Computed values

La8AsP3Sb4 (I4/mmm) by SCAN+rVV10 (remark: doubtful: it includes the strain energy of another functional's geometry) → formation energy -1.52 eV/atom
OsPt6Ni (P4/mmm) by MS0 (remark: doubtful: it includes the strain energy of another functional's geometry) → formation energy -0.01 eV/atom
RbSr2BiO5 (Immm, #71) by DFT (PBEsol) → formation energy -2.02 eV/atom
Fe14MnCo (I4/mmm) by r2SCAN meta-GGA (remark: doubtful: it includes the strain energy of another functional's geometry) → formation energy 0.05 eV/atom
NbMo4PtAl2 (Pm) by DFT (PBEsol) → formation energy -0.24 eV/atom
PbZnSSe (P63mc, #186) by HSE06 hybrid DFT → formation energy -0.58 eV/atom
Mn7Ru (I4/mmm, #139) by MS-B86bl (remark: doubtful: it includes the strain energy of another functional's geometry) → formation energy 0.03 eV/atom
AlB2-type TiB2 by r2SCAN meta-GGA → formation energy -1.12 eV/atom [measured: formation enthalpy = -70 kcal/mol (298 K)]